Computed values

Crystal  Symmetry  System  Theory  Remark  Result
gamma-ZrH  P42/mmc  -  WC  doubtful: it includes the strain energy of another functional's geometry  heat of formation -0.5 eV per atom
Cd5S2Se3 (100)  Imm2  film 4.2 angstroms in thickness  HSE  -  EA 3.5 eV
IrSi2Ti2  P4/mbm  Co substitutional on Ir (Co_Ir), sublattice concentration 1/8  GGA-PBEsol  -  average DOS within approximately ±0.4 eV of the Fermi level 0.536 states/eV per atom
AlGa5P2Sb4  P3m1  In substitutional on Al (In_Al), sublattice concentration 1/4  GGA-PBEsol  -  energy of substitution 0.3 eV